Computed values

## orthorhombic MoCo in Pnma, No. 62
MACE-MPA-0 (machine-learned potential) results
heat of formation: 0.09 eV/atom